SeO$_2$Br$_2$ in No. 123, keeping the TeO$_2$Br$_2$ lattice
functional: DFT-r2SCAN
average nearest-neighbor distance: 2.096 Å
average distance from the Se site to its 4 nearest neighbors: 1.917 Å

Ti$_3$NbC$_3$ in No. 63
functional: DFT-r2SCAN
E$_f$: -0.9 eV per atom

WAlO$_4$ in No. 12, +2% (100) biaxial strain
functional: GLLB-SC
remark: doubtful
m$_e$*: 5.02 mₑ

Hf4Fe3Rh in P4/mmm
functional: DFT-r2SCAN
Debye temperature (elastic): 312.8 K

Ga3Se2S in P3m1, +1.5% biaxial strain in the (0001) plane, other dimensions held
functional: r2SCAN+D3(BJ)
m$_e$*: 0.20 mₑ

ScIrCoGe in No. 216, 15 GPa
functional: MS-B86bl
remark: doubtful: a reported test of magnetic order or of stability may not show what is said of it
magnetization M: 0.3 μB/atom

ZnMn$_2$TiO$_6$ in No. 146
functional: DFT-r2SCAN
magnetization M: 0.2 μB/atom

CaTaNO₂ in P4mm
functional: SevenNet-l3i5 (machine-learned potential)
volume: 14 Å³/atom

Co$_2$LiSi in No. 225
functional: DFT-PBEsol
volume: 10 Å³/atom

C$_{10}$H$_{12}$N$_2$ in No. 9
functional: rVV10
remark: without LO-TO splitting
highest phonon wavenumber at q = 0 (without LO–TO splitting): 3106 cm^-1

AuAl in No. 11, under uniaxial strain of +0.5% in the [001] direction
functional: HISS
calculated E$_{gap}$: 0.0 eV
lab value: unstrained AuAl (monoclinic B31, P21/m): band gap 0 eV (metallic, no gap)

ordered BCl$_{0.5}$Br$_{2.5}$ in No. 6
functional: rev-vdW-DF2
remark: doubtful
hole conductivity effective mass (directional harmonic mean): 2.246 mₑ

SrGe$_2$Se$_3$ in No. 71, keeping the SrSn$_2$Se$_3$ lattice
functional: DFT-HSE06
average nearest-neighbor distance: 2.941 Å
average distance from the Ge site to its 6 nearest neighbors: 3.012 Å

scandium niobate in No. 65
functional: DFT-r2SCAN
hole conductivity effective mass (directional harmonic mean): 2.070 mₑ
Voigt–Reuss–Hill shear modulus: 95.07 GPa
Young's modulus E in the Hill approximation: 246.5 GPa
Poisson's ratio ν$_H$ in the Hill approximation: 0.297
longitudinal sound velocity v$_l$ (polycrystalline): 8.437 km s⁻¹

V5Zn2Al in I4/mmm
functional: BEEF-vdW
calculated E$_{gap}$: 0.0 eV

rock-salt zirconium nitride in No. 225
functional: MS2
mean density of states in a window of roughly ±0.2 eV centred on E$_F$: 0.324 states/eV per atom
average Fermi velocity: 10.41 10⁵ m/s